{"formula": "orthorhombic lanthanum manganite", "xc": "r²SCAN", "highest spin magnetic moment among all atomic sites [μB]": 3.560, "expt.": "ordered moment = 3.9 μB (perovskite, for Mn)"}
{"formula": "LaTi2Rh2", "sg": "I4/mmm", "case": "(100) surface, 8.5 Å film", "xc": "AM05", "density of electronic states g(E) within roughly 0.2 eV on either side of the Fermi level [states/eV per atom]": 1.308}
{"formula": "In2Se", "sg": "P63/mmc", "case": "(0001) surface, 5.6 Å film", "xc": "r²SCAN", "average nearest-neighbor distance ⟨dNN⟩ [Å]": 3.004, "geometric slab thickness excluding atomic radii [Å]": 3.632, "minimum interatomic distance [Å]": 3.004}
{"formula": "Hf3Ru2Pd", "sg": "P4/mmm, #123", "case": "(110) facet, 9.0 Å film", "xc": "HSE", "WF [eV]": 4.23}
{"formula": "famatinite-type Cu3AsSe4", "case": "Ge substitutional on Cu (site 2 of 2), 1 in 12", "xc": "optPBE-vdW", "substitution energy [eV]": 0.49}
{"formula": "HfNiAl", "sg": "P-62m, #189", "case": "(10-10) facet, 5.9 Å film", "xc": "GGA-PBEsol", "WF [eV]": 3.97}
{"formula": "Hf5In", "sg": "P4/mmm, #123", "case": "(110) facet, 4.4 Å film", "xc": "r²SCAN", "average nearest-neighbor distance ⟨dNN⟩ [Å]": 2.978, "geometric slab thickness excluding atomic radii [Å]": 2.398, "minimum interatomic distance [Å]": 2.918}
{"formula": "In3Se", "sg": "R-3m, #166", "case": "P substitutional on Se, 1 in 7", "xc": "PBEsol+D3(BJ)", "density of electronic states g(E) within roughly 0.4 eV on either side of the Fermi level [states/eV per atom]": 0.393}
{"formula": "PtCu3", "sg": "I4/mmm, #139", "xc": "r²SCAN+SOC", "density of electronic states g(E) within roughly 0.2 eV on either side of the Fermi level [states/eV per atom]": 0.337, "average vF [10⁵ m/s]": 6.926}
{"formula": "Si4CGe3", "sg": "P3m1, #156", "case": "(11-20) facet, 9.2 Å film", "xc": "r²SCAN", "surface energy γ [J m-2]": 0.55}
{"formula": "Na3Cu3P2Se4S4", "sg": "P1", "xc": "r²SCAN", "volume per atom [Å³ per atom]": 22.0}
{"formula": "V4MnMo3", "sg": "Im-3m, #229", "xc": "LDA (VWN)", "remark": "doubtful: it includes the strain energy of another functional's geometry", "ΔE_mix vs. Pm-3m VMo and Pm-3m VMn [meV per atom]": 38.34}
{"formula": "Sc2Sb", "sg": "P4/nmm, #129", "case": "(101) facet, 3.7 Å film", "xc": "HSE", "remark": "doubtful: it includes the strain energy of another functional's geometry", "surface energy γ [J m-2]": 1.47}
{"formula": "γ-tungsten(VI) oxide", "case": "Pd substitutional on W (site 1 of 2), 1 in 8", "xc": "HSE", "theoretical energy separation between the highest filled and lowest empty states [eV]": 0.000}
{"formula": "La2PbI2", "sg": "R-3m, #166", "case": "neutral Pb vacancy defect, 35-atom cell, from the pure elements", "xc": "rVV10", "E_form [eV]": 2.63}
{"formula": "SrGa5", "sg": "P6/mmm", "xc": "GGA-PBEsol", "ΔHf [eV/atom]": -0.29}